[r2SCAN meta-GGA] Rh₂CoGa (P4/mmm): absorptive part of the interband relative permittivity at 0.5 eV = 54, absorptive part of the interband relative permittivity at 0.75 eV = 34, absorptive part of the interband relative permittivity at 1 eV = 28, absorptive part of the interband relative permittivity at 1.25 eV = 26, absorptive part of the interband relative permittivity at 1.5 eV = 26, absorptive part of the interband relative permittivity at 2 eV = 22
[r2SCAN meta-GGA] Sc₆InBi (P4/mmm): theoretical band gap E_g = 0.00 eV